{"formula": "Ag13Zn2", "sg": "P-1", "xc": "r2SCAN+rVV10", "total magnetic moment per atom [μB per atom]": 0.0}
{"formula": "SrCa3Ti8F40", "sg": "Cm", "xc": "PBE0", "total magnetic moment per atom [μB per atom]": 0.0}
{"formula": "CaAg16Cd7Si8S32", "sg": "Cm", "xc": "r2SCANh", "total magnetic moment per atom [μB per atom]": 0.0}
{"formula": "Al2Se3", "sg": "R-3m", "xc": "r2SCAN+D4", "total magnetic moment per atom [μB per atom]": 0.0}
{"formula": "MnCo2Sn3", "sg": "Cmmm", "xc": "DFT (r2SCAN)", "total magnetic moment per atom [μB per atom]": 0.0}
{"formula": "Mg3Ga2Se6", "sg": "P1", "xc": "r2SCAN+rVV10", "total magnetic moment per atom [μB per atom]": 0.0}
{"formula": "ReBe4Cd3Sn8P16", "sg": "I-4", "xc": "DFT (r2SCAN)", "total magnetic moment per atom [μB per atom]": 0.0}
{"formula": "β-BaCu2S2", "xc": "DFT (r2SCAN)", "total magnetic moment per atom [μB per atom]": 0.0}
{"formula": "Ti6C5", "sg": "C2/m", "xc": "DFT (LDA)", "total magnetic moment per atom [μB per atom]": 0.0}
{"formula": "Ca2Mg2NiAs3", "sg": "P63/mmc", "xc": "DFT (r2SCAN)", "remark": "the magnetic order is undecided", "total magnetic moment per atom [μB per atom]": 0.1}
{"formula": "In2GeSe", "sg": "I-42d", "xc": "hybrid DFT (HSE06)", "total magnetic moment per atom [μB per atom]": 0.0}
{"formula": "GdPt4In", "sg": "F-43m", "xc": "DFT (r2SCAN)", "remark": "the magnetic order is undecided", "total magnetic moment per atom [μB per atom]": 1.2}